## low-density non-crystalline InGaZnO4 (mass density 4.75 g/cm³), O atom (bonded to 2 In and 1 Zn; 3.71 Å from the defect) at interstitial H (charge +1; as a hydroxyl; nearest metals Ga at 2.5 Å, In at 2.8 Å, In at 2.9 Å, In at 3.0 Å and In at 3.0 Å)
r2SCAN results
remark: not checked against measurements; a learned potential made the glass; includes a lasting rearrangement of the glass; without the cell's charged background, about 0.2 eV higher per unit of positive charge; with the core hole its sign may differ
initial-state O 1s core-level shift (CLS) from the mean O binding energy in the defect-free film: -0.59 eV
initial-state O 1s core-level shift (CLS) from the same atom's binding energy in the pristine structure: -0.09 eV